Crystal; Space group; Case; Method; Remark; Result
monoclinic HfO2; P21/c; Lu on Hf's site next to interstitial Li, in its lowest form at each charge; DFT-HSE06; "the supercell may bias an open shell's anisotropy; not checked against measurements"; "transition level above the valence band top at a hydrostatic volume change of -1.5% (+1/0) 0.269 eV; transition level above the valence band top at -2% biaxial strain in the (001) plane (+1/0) 0.305 eV; transition level above the valence band top at +2% biaxial strain in the (001) plane (+1/0) 0.338 eV; transition level above the valence band top at +1% strain under uniaxial stress along [100] (+1/0) 0.283 eV"
GaN; -; Be substitutional on Ga neighboring a Ca substitutional on Ga, lowest-energy structure taken separately for each charge; DFT-HSE06; not checked against measurements; "transition level above the valence band top at a hydrostatic volume change of -1.5% (0/-1) 0.824 eV; transition level above the valence band top at a hydrostatic volume change of +1.5% (0/-1) 0.846 eV; transition level above the valence band top at -2% biaxial strain in the (001) plane (0/-1) 0.813 eV; transition level above the valence band top at +2% biaxial strain in the (001) plane (0/-1) 0.754 eV; transition level above the valence band top at -1% strain under uniaxial stress along [100] in the most favourable orientation (0/-1) 0.857 eV; transition level above the valence band top at +1% strain under uniaxial stress along [100] in the most favourable orientation (0/-1) 0.833 eV"